LaNiZn4 (space group P-6m2) / r2SCAN / nearest neighbours (Ni–Zn): 2.57 Å / nearest neighbours (Zn–Zn): 2.57 Å / nearest neighbours (La–Ni): 3.05 Å